Crystal  Case  Functional  Remark  net unpaired spin inside the atomic Voronoi polyhedron [electrons]
4H-SiC  N–N defect pair (N_i–N_i), 4H polytype, charge -1, spin 1/2, about C1 symmetry, nucleus: Si with 4 C at 1.85 to 1.90 Å, 2.52 Å from the atom with the most spin  DD-PBE0 on HSE06 geometries  this charge is never the stable one  0.057